{"formula": "Sn₃HfS₇Se", "sg": "Cm, monoclinic", "case": "neutral Se on the Sn site (next to 5 S and 1 Se), 24-atom supercell", "xc": "rVV10", "theoretical gap between the highest occupied and lowest unoccupied levels [eV]": 0.024}
{"formula": "Mg2ScSn3", "case": "(100) film, about 9 Å thick ({110} on the underlying tetragonal axes)", "xc": "PBEsol", "E_vac − E_F [eV]": 3.90}
{"formula": "VZr₂N₃ (010)", "sg": "Immm, orthorhombic", "case": "film thickness 8.9 Å", "xc": "PBEsol", "average nearest-neighbor distance [Å]": 2.132, "distance between the top and bottom atomic planes of the slab [Å]": 6.818, "closest atom–atom distance [Å]": 2.041}
{"formula": "SnPbSSe", "sg": "P2/m, monoclinic", "case": "In dopant on a Pb site (next to 4 S and 2 Se), 1 out of 8", "xc": "HSE06", "remark": "doubtful: the cells may differ in a second way, such as a distortion that only some of them made, so their differences needn't come from the stated change", "energy of substitution [eV]": 0.35}
{"formula": "PtSnGe", "sg": "F4̄3m, cubic", "case": "neutral Ge-site vacancy, 24 atoms per supercell, pure elements as reference", "xc": "rSCAN", "remark": "doubtful: it includes the strain energy of another functional's geometry", "formation energy E_f [eV]": 0.13}
{"formula": "Mn₄ScLuC₄", "sg": "F222, orthorhombic", "xc": "PBEsol", "V/N [Å3/atom]": 10.6}
{"formula": "ZrP₂S₆", "sg": "P4₂/m, tetragonal", "case": "Sn dopant on a P site, 1 out of 8", "xc": "r2SCAN", "unit-cell edge length c [Å]": 9.580, "mean dopant-site bond length (CN = 4) [Å]": 2.422, "per-atom volume change ΔV/V_0 [%]": 3.655}
{"formula": "GaIr₂YSi (100)", "sg": "P4/nmm, tetragonal", "case": "film thickness 10.2 Å", "xc": "LDA", "remark": "doubtful: it includes the strain energy of another functional's geometry", "surface energy σ [J/m2]": 1.96}
{"formula": "ZnCo₂Y₃ (110)", "sg": "P4/mmm, tetragonal", "case": "film thickness 9.4 Å", "xc": "PBEsol", "theoretical band gap [eV]": 0.00}
{"formula": "PtSeTe", "sg": "C2/m", "case": "Ga substituting for Pt (next to 6 Se), 1 in 12", "xc": "TM", "electronic DOS in a window of about ±0.4 eV centered on the Fermi energy [states/eV per atom]": 0.283}
{"formula": "Ga₄V₈BC₃", "sg": "R3m, rhombohedral", "xc": "MS-B86bl", "remark": "doubtful: it includes the strain energy of another functional's geometry", "energy of mixing ΔE_mix (reference states: V₂GaC and V₂GaB, both in space group R3m) [meV per atom]": -5.693}
{"formula": "rutile (titanium dioxide)", "case": "Re dopant on a Ti site, 1 out of 16", "xc": "MS0", "net μ_spin per cell [μB]": 3, "largest on-site spin moment [μB]": 2.144}